CuAl<sub>3</sub>P<sub>2</sub>Te<sub>2</sub> (P-4m2) by BLYP (remark: doubtful: it includes the strain energy of another functional's geometry) → formation energy per atom -0.61 eV atom⁻¹
Nb<sub>2</sub>CN (Amm2) by PBEsol → formation energy per atom -0.75 eV atom⁻¹
SrAg<sub>2</sub>Ga (R-3m) by HSE06 → formation energy per atom -0.26 eV atom⁻¹
Ru<sub>6</sub>Ge<sub>2</sub>Si (P-6) by SOGGA → formation energy per atom -0.11 eV atom⁻¹
AgAu3TeSe (Cm) by r²SCAN+rVV10 (remark: doubtful: it includes the strain energy of another functional's geometry) → formation energy per atom -0.01 eV atom⁻¹
AgIn<sub>2</sub> (P4/mmm) by SevenNet-l3i5 (machine-learned potential) → formation energy per atom -0.01 eV atom⁻¹
Y<sub>2</sub>La<sub>2</sub>O (P4/mmm) by MACE-MPA-0 (machine-learned potential) → formation energy per atom -1.12 eV atom⁻¹
La4Au3Li (P4/mmm) by PET-OMat-S (machine-learned potential) → formation energy per atom -0.58 eV atom⁻¹
Sc<sub>2</sub>ZrN<sub>3</sub> (Immm) by r²SCAN → formation energy per atom -2.16 eV atom⁻¹
YNaSSe (Cmmm) by HSE06 → formation energy per atom -1.89 eV atom⁻¹
Sr<sub>2</sub>HgO<sub>2</sub>Cl<sub>2</sub> (C2/m) by r²SCAN → formation energy per atom -2.31 eV atom⁻¹
GaBiSe (P2<sub>1</sub>/m) by rVV10 → formation energy per atom -0.28 eV atom⁻¹
Ga<sub>2</sub>AlPAs<sub>2</sub> (Cm) by PET-OMAD-S (machine-learned potential) → formation energy per atom -0.38 eV atom⁻¹
La<sub>3</sub>YLu<sub>2</sub>Sb<sub>3</sub>Bi<sub>3</sub> (Cm) by PET-OMAD-S (machine-learned potential) → formation energy per atom -0.93 eV atom⁻¹
LaRhGa (Amm2) by PBEsol → formation energy per atom -0.73 eV atom⁻¹
InGaS<sub>2</sub> (C2/c) by PBEsol → formation energy per atom -0.56 eV atom⁻¹